| Crystal | Space group | Case | Functional | Remark | Result |
|---|---|---|---|---|---|
| Zr7TiO4 | #156 | - | SevenNet-l3i5 (machine-learned potential) | doubtful: it relaxed to a cell whose proportions differ from the given one's by over 8% | shear modulus (VRH average) 43.13 GPa; VRH Young's modulus 119.5 GPa; ω_max(Γ) of the simulation cell 492.7 1/cm; excess enthalpy over a mechanical mixture of P-3m1 Ti2O and P-3m1 Zr2O -10.88 meV per atom; ν_H 0.386; longitudinal wave speed c_L in a polycrystal 5.868 km/s |
| Mg6W3O14N | #8 | intermediate pair configuration | r²SCAN+D3(BJ) | doubtful: it includes the strain energy of another functional's geometry | pair interaction energy (negative = attractive) -0.753 eV |
| V3Mo5N8 | #187 | - | PET-OMat-S (machine-learned potential) | - | shear modulus (VRH average) 215.2 GPa; VRH Young's modulus 533.9 GPa; C11 587.1 GPa; C12 194.1 GPa; C13 199.6 GPa; C33 745.1 GPa |
| NbW2Ge2Si4(1 1 0) | #107 | 9.2-Å-thick slab | MACE-MPA-0 (machine-learned potential) | - | surface energy per unit area 1.57 J m⁻² |
| CdHg3Se4 | #121 | Zn at the Cd position, 1-in-4 replacement | HISS | - | theoretical widest DOS gap near the Fermi level E_F 0.504 eV; theoretical energy gap between occupied and unoccupied states 0.504 eV |
| BeZnGe2As4(1 0 0) | #121 | 13.8-Å-thick slab | PET-MAD-S 1.6 (machine-learned potential) | - | surface energy per unit area 1.05 J m⁻² |
| NbAu2Ag(11-20) | #160 | 8.7-Å-thick slab | MACE-MPA-0 (machine-learned potential) | - | surface energy per unit area 1.16 J m⁻² |
| LiSbF6 | R-3 | Hg substituting for Li, 1 in 4 | r²SCAN+D4 | - | substitution energy 6.08 eV |